Simulation summary

4H-SiC, (S_C + Mg_Si) complex, 4H polytype, charge +1, spin 1/2, on the quasi-cubic site of C and the quasi-cubic site of Si, about C1 symmetry, nucleus: Si with 4 C at 1.87 to 1.91 Å, 1.87 Å from the atom with the most spin
functional: DD-PBE0 on HSE06 geometries
net spin on the atom (in its Voronoi cell): 0.005 electrons

orthorhombic hafnium oxide (HfO2) (#29), (N_O + Al_Hf) complex, charge +3, spin 1/2, on the O site with 3 Hf at a mean 2.10 Å, about C1 symmetry, nucleus: Hf with 7 O at 2.06 to 2.29 Å, 3.08 Å from the atom with the most spin
functional: PBEsol on HSE06 geometries
remark: the electron may be partly the host's own
net spin on the atom (in its Voronoi cell): 0.012 electrons

ordered Hf0.5Zr0.5O2 (#7), (Vac_O + Sr_Hf) complex, polar orthorhombic phase, Hf and Zr in alternate (001) planes, charge +1, spin 1/2, on the O site with 2 Hf and 1 Zr at a mean 2.11 Å, about C1 symmetry, nucleus: Hf with 7 O at 2.09 to 2.23 Å, 3.81 Å from the atom with the most spin
functional: PBEsol on HSE06 geometries
remark: this charge is never the stable one
net spin on the atom (in its Voronoi cell): 0.000 electrons